Calculated properties

r2SCAN+rVV10 predicts that Ge2Te3 [P-31m] has a calculated band gap of 0.00 eV.